DFT results

monoclinic CoNb2O6 (C2/m, #12) by mBJ => largest spin moment on one atom 2.820 μB